SnPb4STe4 (010) surface (Cm), 4.6 Å film / LDA / ionisation energy 4.98 eV
ScYCSe (11-20) surface (R3m), 3.6 Å film / HISS / ionisation energy 4.30 eV
CrS2 (R3m), two-dimensional (2D) nanosheet, 2 layers / LAK / ionisation energy 5.82 eV
MnCa2Br6, neutral Mn on the Ca site (Mn_{Ca}) in a sheet, 27-atom cell / r²SCAN / ionisation energy 6.87 eV
BeNaSb (11-20) surface (P63/mmc), 8.3 Å film / TASK / ionisation energy 4.74 eV
ordered SnS0.5Se1.5 (Cm), two-dimensional (2D) nanosheet, 1 layer / rVV10 (remark: doubtful) / ionisation energy 6.14 eV
V2Co2O7 (010) surface (C2/m), 8.5 Å film / HSE06 / ionisation energy 7.21 eV
ordered AlP0.5Sb0.5 (11-20) surface (R3m), 8.2 Å film / r2SCAN+D3(BJ)-ATM+SOC / ionisation energy 5.28 eV
Ag2GeS2Te (100) surface (Imm2), 4.1 Å film / HISS / ionisation energy 6.20 eV
Zr2SSe3 (Pmn21), sheet, 4 layers / rev-vdW-DF2 (remark: doubtful) / ionisation energy 5.85 eV
HgTlCl3 (100) surface (Pnma), 9.1 Å film / HSE06 / ionisation energy 7.33 eV
LiO (11-20) surface (P-6m2), 9.3 Å film / r2SCAN+D4 / ionisation energy 4.07 eV
PbHfSr2O6 (010) surface (P21/c), 11.8 Å film / HSE06 / ionisation energy 6.98 eV
SnZr4Se10, two-dimensional (2D) nanosheet / HSE06 / ionisation energy 6.37 eV
Sr2Zn3O5, (010) film, about 8 Å thick (on the ordered crystal's own axes), with Mg for the outermost Zn / GGA-PBEsol / ionisation energy 4.27 eV
In2ScYN4 (110) surface (P4mm), 4.7 Å film / GGA-PBEsol / ionisation energy 3.86 eV
Pb4SSe2Te (R3m), (11-20) surface, 8.7 Å film / GGA-PBEsol / ionisation energy 4.74 eV
SnO2 (001) surface (Fd-3m), 6.7 Å film / GGA-PBEsol / ionisation energy 6.38 eV; vs experiment: SnO2 (P42/mnm): ionisation energy = 8.6 eV
ZrNaRb2OF5 (100) surface (I4mm), 12.3 Å film / GGA-PBEsol / ionisation energy 6.27 eV
ordered MoS1.2Se0.8 (Cm), two-dimensional (2D) nanosheet, 2 layers / HISS / ionisation energy 5.97 eV
SnIrS4 (P2/m), two-dimensional (2D) nanosheet, 2 layers / HSE06+D3(BJ) / ionisation energy 6.26 eV
Pb2MgSe3 (10-10) surface (P-3m1), 10.8 Å film / GGA-PBEsol / ionisation energy 4.47 eV
SnCa2Te3 (11-20) surface (P-3m1), 6.7 Å film / GGA-PBEsol / ionisation energy 3.90 eV
BiRhBaO6 (11-20) surface (P312), 10.8 Å film / BEEF-vdW / ionisation energy 6.29 eV